Computed values

Zr2N [P-3m1, No. 164], (10-10)-oriented surface, t_film = 11.3 Å by WC → density of states within about 0.2 eV of the Fermi energy 1.117 states/eV per atom
Sc3AsTe3 [P21/m] by GGA-PBEsol → density of states within about 0.4 eV of the Fermi energy 0.256 states/eV per atom
Al3Ag7 [Pmm2, No. 25], (110)-oriented surface, t_film = 4.7 Å by r²SCAN → mean nearest-neighbour distance 2.760 Å, slab thickness between the outermost nuclei 2.485 Å, shortest interatomic distance 2.703 Å
hexagonal La2O3 [P-3m1, No. 164], Si at the O position (6-fold site), 5.56% Si substitution by r²SCAN → a 3.970 Å, cell length c 6.292 Å, mean distance between the dopant and its 6 nearest neighbours 2.969 Å, relative change in volume per atom 4.857 %
V2HfSrO8 [P-1, No. 2], neutral vanadium-site vacancy, 36-atom supercell by MS0 → calculated widest gap in the density of states around E_F 1.799 eV, calculated HOMO-LUMO energy gap ΔE_HL 1.799 eV
PdNi3GeSi3 [R3], neutral Si vacancy, 32-atom cell, from the pure elements by r²SCAN → formation energy -1.0 eV
Sc2S3 [P-3m1, No. 164], atomically thin sheet, number of layers: 1 by r2SCAN+D3(BJ) → electron effective mass 0.84 m_0
Ta3Nb3Pt2 [R32] by LDA (remark: doubtful: it includes the strain energy of another functional's geometry) → formation energy per atom -0.4 eV per atom
Hg2CdSeTe2 [C2, No. 5] by r²SCAN → a 7.713 Å, cell length b 4.756 Å, cell length c 10.32 Å
Fe2HfF8 [I-42m], (110) surface, 3.5 Å film by r2SCAN+rVV10 (remark: doubtful: the cell isn't fully relaxed) → net magnetic moment μ 0.7 μB per atom
Pd4ScBa2Sb3 [P-4m2, No. 115], neutral Pd-site vacancy (site 2 of 3), 30-atom cell, chemical potentials of the pure elements by r²SCAN → formation energy 1.0 eV
Ga2Pt2CaBa [P-3m1, No. 164], Mg at the Ca position, sublattice concentration 1/4 by PET-OMAD-S (machine-learned potential) → energy of substitution 0.4 eV
RhTaBaO6 [P312, No. 149], (11-20)-oriented surface, t_film = 7.9 Å by PET-OMat-S (machine-learned potential) → E_surf 0.5 J/m²
Zn2SrAs2, slab cut parallel to the (100) plane, film thickness ~8 Å, plane indexed on the ordered lattice, Bi replacing the outermost As atoms by r²SCAN → work function Φ 3.6 eV
Ag2GeSbS4 [Pmn21], (110) surface, 10.3 Å film by PET-OMAD-S (machine-learned potential) → E_surf 0.1 J/m²
HPbOI [Pnma, No. 62], (010)-oriented surface, t_film = 6.3 Å by HSE → calculated minimum direct band gap 3.760 eV
trirutile-type Ta2NiO6, Mg at the Ni position, sublattice concentration 1/4 by DD-RSH-CAM → calculated widest gap in the density of states around E_F 4.916 eV, calculated HOMO-LUMO energy gap ΔE_HL 4.916 eV, total spin magnetic moment of the cell 6 Bohr magnetons, maximum spin magnetic moment on a single atom 1.829 Bohr magnetons
MgCaSrAsSb [Cmc2_1, No. 36], (100)-oriented surface, t_film = 6.7 Å by HSE → electron affinity χ 3.2 eV
BiSeI [P21/m], sheet, 3 layers by LDA → m_h* (harmonic average over directions) 1.730 m_0
Ga3VNb4 [I4/mcm, No. 140] by GGA-PBEsol → K_0 181 GPa
Pt3Ti2 [Cmcm, No. 63] by HSE → density of states within about 0.2 eV of the Fermi energy 0.430 states/eV per atom
AuMg2BaSi [I4mm, No. 107], (100)-oriented surface, t_film = 6.8 Å by rMS-RPBEl → work function Φ 3.3 eV
SnS [I4/m, No. 87], (110)-oriented surface, t_film = 11.8 Å by HISS → calculated band-gap energy 2.1 eV [measured: bulk SnS (orthorhombic, Pnma): band gap 1.08 eV]
Sc2VNi9 [P4/mmm], Cr substituting for V, 1 in 4 by r²SCAN → a 3.614 Å, cell length c 10.85 Å, mean distance between the dopant and its 12 nearest neighbours 2.465 Å, relative change in volume per atom -0.181 %